monoclinic zirconia (space group P2₁/c, #14), Ge–O defect pair (Ge_Zr–Oᵢ), charge +1, spin 1/2, about C1 symmetry, nucleus: Zr with 8 O at 2.07 to 2.83 Å, 2.21 Å from the atom with the most spin / PBEsol on HSE06 geometries / ⁹¹Zr nuclear quadrupole coupling constant (NQCC) 26.7 MHz / site spin magnetisation (Voronoi-cell integration) 0.000 electrons
HZO (space group Pc, #7), Al–vacancy defect pair (AlZr–VO), polar orthorhombic phase, Hf and Zr in alternate (001) planes, charge 0, spin 1/2, on the O site with 2 Hf and 2 Zr at a mean 2.19 Å, about C1 symmetry, nucleus: Zr with 6 O at 2.04 to 2.24 Å, with the most spin / HSE06 (remark: not checked against measurements) / ⁹¹Zr nuclear quadrupole coupling constant (NQCC) -46.0 MHz / quadrupolar asymmetry parameter ηQ 0.37
zircon (ZrSiO₄), La–N defect pair (LaZr–NO), charge +1, spin 1/2, about C1 symmetry, nucleus: Zr with 7 O at 2.04 to 2.50 Å and 1 N at 2.26 Å, 2.26 Å from the atom with the most spin / DD-PBE0 on HSE06 geometries (remark: a lower, rearranged state exists) / ⁹¹Zr nuclear quadrupole coupling constant (NQCC) 26.4 MHz / site spin magnetisation (Voronoi-cell integration) 0.004 electrons
monoclinic HfO2 (space group P21/c), Si on Hf's site next to Zr on Hf's site, charge +1, spin 1/2, about C1 symmetry, nucleus: Zr with 7 O at 2.01 to 2.52 Å, part of the defect, 4.1 Å from the atom with the most spin / DD-PBE0 on HSE06 geometries / ⁹¹Zr nuclear quadrupole coupling constant (NQCC) -64.5 MHz / site spin magnetisation (Voronoi-cell integration) 0.000 electrons
α-quartz SiO2 (space group P3221), C on O's site next to Zr on Si's site, charge +1, spin 1/2, about C1 symmetry, nucleus: Zr with 5 O at 1.89 to 2.58 Å and 1 C at 2.13 Å, part of the defect, 2.13 Å from the atom with the most spin / DD-PBE0 on HSE06 geometries (remark: a lower, rearranged state exists) / ⁹¹Zr nuclear quadrupole coupling constant (NQCC) 24.4 MHz / site spin magnetisation (Voronoi-cell integration) 0.061 electrons